First-principles data

DFT-r2SCAN gives Ti₅Au₆Al (Immm, no. 71) a computed SOC-corrected band gap of 0.00 eV.
r2SCAN+rVV10 gives KTlHgSe₂ (Pccm, no. 49) a mean Bader atomic volume of potassium of 24.0 Å3, a mean Bader atomic volume of thallium of 36.8 Å3, a mean Bader atomic volume of mercury of 35.7 Å3 and a mean Bader atomic volume of selenium of 42.2 Å3.
DFT-r2SCAN gives Mg₅Ag₆Au (Immm, no. 71) a DOS at E_F with SOC of 0.28 per eV per atom.
DFT-r2SCAN predicts that Ca₃Cu₃Si (C2/m, no. 12) has a mean Bader atomic volume of calcium of 15.6 Å3, a mean Bader atomic volume of copper of 27.0 Å3 and a mean Bader atomic volume of silicon of 24.5 Å3.
r2SCAN+rVV10 shifted to the HSE06 gap gives Na4BaBi2 (R-3m) a RI at 589 nm (polarization ⊥ c) of 4.90 and a refractive index along the c axis at 589 nm of 3.69.
r2SCAN+rVV10 shifted to the HSE06 gap predicts that C₈H₈CoN₄O₂S₂ (P2₁/c, no. 14) has a long-wavelength refractive index of 1.94, an ion-clamped dielectric constant of 3.77, a refractive index n (λ = 589 nm) of 2.04, a static electronic birefringence of 0.614, a birefringence at 589 nm of 0.732 and a V-number of 11.
r2SCAN+U predicts that Sr2CoWO6 (C2/m) has an energy above the convex hull of 0.0 meV/atom and a mass per unit volume of 6.83 g/cc.
DFT-r2SCAN predicts that BaRuIrGe₂ (I4̄m2, no. 119) has an average interband ε₂ between 800 and 2500 nm of 14.